Crystal & Case & Method & Remark & Energy change on moving the solute from a substitutional site in bulk WSi$_2$ to the segregation site [eV] \\
\hline
WSi$_2$ (C11b), (114)[1$\bar{1}$0] symmetric tilt GB, Si on W site & substituting for W 2.5 Å from the boundary plane, one antisite atom per 0.82 nm² & DFT (r2SCAN) & not checked against measurements & -1.73 \\